DFT results

ωB97M-V//ωB97X-D3(BJ) predicts that the gas-phase dissociative electron attachment e⁻ + TeO2Cl → TeO2 + Cl⁻ (remark: not checked against measurements) has a reaction threshold energy from thermochemistry at 0 K of -2.31 eV. B2GP-PLYP-D3(BJ)//ωB97X-D3(BJ) gives the gas-phase ion-pair formation e⁻ + TeMe(SH) → Te(SH)⁻ + CH3⁺ + e⁻ (remark: not checked against measurements) a reaction threshold energy from thermochemistry at 0 K of 9.93 eV. r2SCAN-D4//ωB97X-D3(BJ) gives gas-phase negative ion formation via e⁻ + CH3Br → CH3⁻ + Br (remark: not checked against measurements) a reaction threshold energy from thermochemistry at 0 K of 2.95 eV. PBE0-D3(BJ)//ωB97X-D3(BJ) predicts that the gas-phase dissociative electron attachment e⁻ + Sc(NH2)3 → Sc(NH2)2⁻ + NH2 (remark: not checked against measurements) has a reaction threshold energy from thermochemistry at 0 K of 3.68 eV. r2SCAN-D4//ωB97X-D3(BJ) gives the gas-phase dissociative electron attachment e⁻ + BH2(vinyl) → BH(vinyl) + H⁻ (remark: not checked against measurements) a reaction threshold energy from thermochemistry at 0 K of 3.39 eV. CCSD(T)//ωB97X-D3(BJ) gives the gas-phase dissociative ionization e⁻ + Si(nPr) → Si⁺ + nPr + 2 e⁻ (remark: not checked against measurements) a reaction threshold energy from thermochemistry at 0 K of 10.92 eV. r2SCAN-D4//ωB97X-D3(BJ) predicts that the gas-phase EI fragmentation pathway AsH2(CF3) + e⁻ → [AsH2]⁺ + CF3 + 2e⁻ (remark: not checked against measurements) has a reaction threshold energy from thermochemistry at 0 K of 12.19 eV. B2GP-PLYP-D3(BJ)//ωB97X-D3(BJ) gives the gas-phase dissociative electron attachment e⁻ + TiCpF → TiCp⁻ + F (remark: not checked against measurements; a ground state's spin is unsure) a reaction threshold energy from thermochemistry at 0 K of 6.30 eV. r2SCAN-D4//ωB97X-D3(BJ) predicts that the process TiCl(NH2)3(g) + e⁻ → Ti(NH2)3(g) + Cl⁺(g) + 2e⁻ (remark: not checked against measurements) has a reaction threshold energy from thermochemistry at 0 K of 17.75 eV. r2SCAN-D4//ωB97X-D3(BJ) predicts that the gas-phase dissociative electron attachment e⁻ + Sb(OMe) → Sb + OCH3⁻ (remark: not checked against measurements) has a reaction threshold energy from thermochemistry at 0 K of 1.00 eV. ωB97M-V//ωB97X-D3(BJ) gives the gas-phase electron-impact dissociative ionization e + MoCl3Br2 → MoCl2Br2⁺ + Cl + 2e (remark: not checked against measurements) a reaction threshold energy from thermochemistry at 0 K of 10.47 eV. PBE0-D3(BJ)//ωB97X-D3(BJ) predicts that the gas-phase electron-impact dissociative ionization e + ScCl3(OH2) → ScCl2(OH2)⁺ + Cl + 2e (remark: not checked against measurements) has a reaction threshold energy from thermochemistry at 0 K of 11.43 eV. ωB97M-V//ωB97X-D3(BJ) predicts that the gas-phase EI fragmentation pathway Al(SiCl3)Cl2 + e⁻ → [AlCl2]⁺ + SiCl3 + 2e⁻ (remark: not checked against measurements) has a reaction threshold energy from thermochemistry at 0 K of 10.79 eV. r2SCAN-D4//ωB97X-D3(BJ) predicts that the gas-phase dissociative electron attachment e⁻ + SOF2 → SOF + F⁻ (remark: not checked against measurements) has a reaction threshold energy from thermochemistry at 0 K of 0.68 eV. B2GP-PLYP-D3(BJ)//ωB97X-D3(BJ) gives the gas-phase dissociative ionization e⁻ + RuH2(PF3)4 → RuH2(PF3)3⁺ (rearranged) + PF3 + 2 e⁻ (remark: not checked against measurements) a reaction threshold energy from thermochemistry at 0 K of 10.29 eV. CCSD(T)//ωB97X-D3(BJ) predicts that dissociative electron attachment to gas-phase SiBr producing Si⁻ and Br (remark: not checked against measurements) has a reaction threshold energy from thermochemistry at 0 K of 2.26 eV. B2GP-PLYP-D3(BJ)//ωB97X-D3(BJ) gives the gas-phase dissociative electron attachment e⁻ + C2H5Cl → CH2Cl⁻ + CH3 (parent molecule: chloroethane) (remark: not checked against measurements) a reaction threshold energy from thermochemistry at 0 K of 3.13 eV. r2SCAN-D4//ωB97X-D3(BJ) predicts that O⁻ formation from gaseous MoOF3 by electron-induced ion-pair dissociation, leaving MoF3⁺ (remark: not checked against measurements) has a reaction threshold energy from thermochemistry at 0 K of 14.08 eV. B2GP-PLYP-D3(BJ)//ωB97X-D3(BJ) gives the gas-phase DEA channel SiH2(py) + e⁻ → SiH2⁻ + py (py: pyridine) (remark: not checked against measurements) a reaction threshold energy from thermochemistry at 0 K of 0.30 eV. PBE0-D3(BJ)//ωB97X-D3(BJ) predicts that dissociative electron ionisation of isolated AlF(OH) (products: AlF, OH⁺, 2 e⁻) (remark: not checked against measurements) has a reaction threshold energy from thermochemistry at 0 K of 16.25 eV. B2GP-PLYP-D3(BJ)//ωB97X-D3(BJ) gives the gas-phase ion-pair formation e⁻ + WO2Me → W(O)Me⁺ + O⁻ + e⁻ (remark: not checked against measurements) a reaction threshold energy from thermochemistry at 0 K of 13.65 eV. CCSD(T)//ωB97X-D3(BJ) gives the gas-phase dissociative electron attachment e⁻ + Se(tBu)Cl → SeCl⁻ + tBu (remark: not checked against measurements) a reaction threshold energy from thermochemistry at 0 K of 0.18 eV. ωB97M-V//ωB97X-D3(BJ) gives the gas-phase dissociative electron attachment e⁻ + SiCl2(NMe3) → SiCl(NMe3) + Cl⁻ (remark: not checked against measurements) a reaction threshold energy from thermochemistry at 0 K of 0.97 eV. ωB97M-V//ωB97X-D3(BJ) gives the process YOF(g) + e⁻ → YO(g) + F⁺(g) + 2e⁻ (remark: not checked against measurements) a reaction threshold energy from thermochemistry at 0 K of 23.43 eV.